Calculations on In2Sb (space group C2/m) with PBEsol yield a mean distance from the Sb site to its 12 nearest neighbours of 3.374 Å.